LiBPO4F [Cc], gap: HSE06
functional: the Bethe-Salpeter equation (on r2SCAN's bands)
binding energy of the lowest singlet exciton by the Bethe-Salpeter equation: 1.581 eV
height of the first bright exciton above the lowest singlet: 123 meV
total oscillator strength of the first bright exciton: 0.36 per nm³
best-polarised oscillator strength of the first bright exciton: 1.1 per nm³
height of the lowest singlet exciton above the lowest triplet: 346.5 meV

PbPtF6 [R-3m]
functional: the Bethe-Salpeter equation (on r2SCAN's bands)
binding energy of the lowest singlet exciton by the Bethe-Salpeter equation: 2.896 eV
height of the lowest singlet exciton above the lowest triplet: 509.4 meV